At the r²SCAN+rVV10 level, a sheet of ZrSnSe4 (+0.5% biaxial strain in its plane) shows a work function of 6.2 eV.
According to PBEsol, a sheet of NbS₂ has a work function of 5.3 eV.
According to PBEsol, a sheet of NbMoS₄ has a work function of 6.1 eV.
At the rev-vdW-DF2+SOC level, a sheet of H₂CoO₂ (spins parallel) shows a work function of 2.2 eV.
At the LDA level, a sheet of TaS₂ (+2.4% uniaxial strain in its plane, at right angles to a shortest lattice vector, other dimensions held) shows a work function of 6.2 eV.
According to r²SCAN, a sheet of MgC₁₂ has a work function of 3.4 eV.
At the PBEsol level, a sheet of Cd2SeTe shows a work function of 4.7 eV.
According to LDA, a sheet of PdNb2Te6 has a work function of 5.0 eV.
According to optB88-vdW, a sheet of FeCoPI (+1% biaxial strain in its plane) (remark: doubtful) has a work function of 3.2 eV.
At the r²SCAN level, a sheet of Ta3TeSeS4 (remark: doubtful) shows a work function of 4.7 eV.
At the LDA level, a sheet of TiSSe (+4% uniaxial strain in its plane, at right angles to a shortest lattice vector) shows a work function of 5.6 eV.
At the HSE06 level, a sheet of HfZrTaS₆ (remark: doubtful) shows a work function of 5.2 eV.
At the r²SCAN level, a sheet of ZnIn₂Se₄ (remark: doubtful) shows a work function of 6.5 eV.
According to MS2, a sheet of TaWS₂Se₂ (remark: doubtful) has a work function of 5.9 eV.
According to rev-vdW-DF2, a sheet of SnSeTe (+2% biaxial strain in its plane) has a work function of 5.7 eV.
At the HSE06 level, a sheet of GeGa₂Se₄ (remark: doubtful: this k-mesh is coarse for a metal) shows a work function of 5.3 eV.